Calculated properties

- Co2NiSi6 (space group P-3m1), -1.2% biaxial strain in the (0001) plane: GGA-PBEsol density of electronic states g(E) within roughly 0.2 eV on either side of the Fermi level 0.236 states/eV per atom, average of the two in-plane principal stresses (tension taken as positive) -4.348 GPa
- InB<sub>3</sub>N<sub>2</sub>P<sub>2</sub> (space group Cm, No. 8): r²SCAN+D3(BJ) density 3.752 g cm⁻³, average nearest-neighbor distance 1.673 Å, length of lattice vector a 16.50 Å, lattice constant b 2.593 Å, length of lattice vector c 5.085 Å, interaxial angle β in the conventional cell 105.3 deg
- LiSbS2 (space group R-3m): PET-MAD-S 1.6 (machine-learned potential) G<sub>H</sub> 27.82 GPa, aggregate Young's modulus Y (VRH) 69.30 GPa, single-crystal elastic constant C11 92.64 GPa, single-crystal elastic constant C12 28.40 GPa, single-crystal elastic constant C13 25.65 GPa, single-crystal elastic constant C33 68.14 GPa
- SiC (space group P3m1, No. 156), (10-10) in-plane biaxial strain of -1.2%: GW (G0W0 from PBEsol) calculated band-gap energy 2.50 eV; vs measured: unstrained SiC (phase not stated): band gap = 2.3 eV (298 K, one of two polymorphs)